Computed values

According to DFT-PBE, Ti substituting for Nb in Ba3SrNb2O9 in P-3m1 (1 in 4) has an energy of substitution of 1.59 eV.
According to DFT-PBE, Ge substituting for N in Si2N2O in Cmc21 (1 in 16) has an energy of substitution of 6.62 eV.
At the PBE+D3 level, a substitutional Ga impurity at the Zn site (GaZn) in ordered Mg<sub>0.5</sub>Zn<sub>0.5</sub>S<sub>0.75</sub>Te<sub>0.25</sub> in No. 38 (substituted fraction x = 1/8) (remark: doubtful: it includes the strain energy of another functional's geometry) shows an energy of substitution of 1.01 eV.
At the DFT-PBEsol level, a substitutional Pb impurity at the In site (PbIn) (next to 4 P) in ordered In<sub>0.5</sub>Ga<sub>0.5</sub>P<sub>0.75</sub>As<sub>0.25</sub> in No. 160 (substituted fraction x = 1/8) (remark: doubtful) shows an energy of substitution of 1.50 eV.
According to DFT-PBEsol, a substitutional Ag impurity at the Li site (AgLi) in wurtzite lithium bromide (substituted fraction x = 1/18) has an energy of substitution of 2.58 eV.
According to DFT (LDA), a substitutional S impurity at the Se site (SSe) (site 2 of 2) in 3R-gallium selenide (substituted fraction x = 1/14) (remark: doubtful: it includes the strain energy of another functional's geometry) has an energy of substitution of -0.33 eV.
According to PET-MAD-S 1.6 (machine-learned potential), a substitutional As impurity at the Te site (AsTe) in ordered CdS<sub>0.5</sub>Te<sub>0.5</sub> in No. 115 (substituted fraction x = 1/8) has an energy of substitution of 1.17 eV.
At the SCAN level, a substitutional Si impurity at the N site (SiN) in Li<sub>5</sub>NCl<sub>2</sub> in No. 166 (substituted fraction x = 1/4) (remark: doubtful: it includes the strain energy of another functional's geometry) shows an energy of substitution of 3.91 eV.
At the PBE+D3(BJ) level, a substitutional Ca impurity at the Cd site (CaCd) in Sr<sub>3</sub>CdF<sub>8</sub> in No. 221 (substituted fraction x = 1/4) (remark: doubtful: it includes the strain energy of another functional's geometry) shows an energy of substitution of -5.53 eV.
At the DFT-PBE level, a substitutional Hg impurity at the Ga site (HgGa) in ordered Ga<sub>0.25</sub>Al<sub>0.75</sub>P<sub>0.75</sub>As<sub>0.25</sub> in No. 25 (substituted fraction x = 1/4) shows an energy of substitution of 2.03 eV.
At the PET-OMat-S (machine-learned potential) level, a substitutional Se impurity at the Te site (SeTe) in TiRuTe in No. 216 (substituted fraction x = 1/8) shows an energy of substitution of 0.22 eV.
According to DFT-PBE, Mg substituting for In in delafossite CuInO2 in R-3m (1 in 7) has an energy of substitution of -1.86 eV.
According to SevenNet-0 (machine-learned potential), Cd substituting for Ga in In2GaSb3 in Cm (1 in 5) has an energy of substitution of 0.04 eV.
At the DFT-r2SCAN level, a substitutional C impurity at the N site (CN) (next to 1 Hf, 3 Nb and 2 Ta) in HfTaNb<sub>4</sub>N<sub>6</sub> in No. 6 (substituted fraction x = 1/12) shows an energy of substitution of 1.24 eV.
According to SevenNet-l3i5 (machine-learned potential), a substitutional Zn impurity at the Al site (ZnAl) in Ga<sub>2</sub>AlSb<sub>3</sub> in No. 156 (substituted fraction x = 1/4) has an energy of substitution of 0.11 eV.
At the DFT (LDA) level, a substitutional P impurity at the S site (PS) (site 3 of 4) in GeSb<sub>2</sub>S<sub>4</sub> in No. 160 (substituted fraction x = 1/16) shows an energy of substitution of 0.91 eV.